{"formula": "InAl2P3", "sg": "#9", "xc": "r²SCAN", "E_form [eV/atom]": -0.62}